crystal; space group; system; functional; density of states within about 0.4 eV of the Fermi level [states/eV per atom]; energy relative to the P-3m1 order with 18% unlike pairs [meV/atom]
RuCrMo2N4; No. 164; P-3m1 ordering, 9% unlike pairs; r2SCAN; 0.676; 100.2